DD-PBE0 on HSE06 geometries predicts that Zn on Si's site next to interstitial Ni in diamond cubic Si (space group Fd-3m) (charge 0, spin 1, about C3v symmetry, nucleus: Si with 4 Si at 2.36 to 2.37 Å, 2.97 Å from the atom with the most spin, mean of 3 alike) (remark: the ground state is unsure; the isotropic part lacks core polarization) has a ²⁹Si Fermi contact term of -8.30 MHz and a ²⁹Si anisotropic HFCC A<sub>aniso</sub> (A∥ = A<sub>iso</sub> + 2A_aniso) of -0.64 MHz.
HSE06 gives a copper atom occupying a silicon lattice site (CuSi) in 3C-silicon carbide (3C polytype, charge +1, spin 1, about C3v symmetry, nucleus: Si with 4 C at 1.87 to 1.90 Å, 3.13 Å from the atom with the most spin, mean of 3 alike) (remark: the isotropic part lacks core polarization) a ²⁹Si Fermi contact term of -2.97 MHz and a ²⁹Si anisotropic HFCC A<sub>aniso</sub> (A∥ = A<sub>iso</sub> + 2A_aniso) of -0.44 MHz.
PBEsol on HSE06 geometries gives a silver atom occupying a silicon lattice site (AgSi) in beta-silicon nitride (space group P6<sub>3</sub>/m) (charge -2, spin 1/2, about Cs symmetry, nucleus: Si with 4 N at 1.65 to 1.76 Å, 3.14 Å from the atom with the most spin, mean of 2 alike) (remark: the isotropic part lacks core polarization) a ²⁹Si Fermi contact term of 1.81 MHz and a ²⁹Si anisotropic HFCC A<sub>aniso</sub> (A∥ = A<sub>iso</sub> + 2A_aniso) of -0.90 MHz.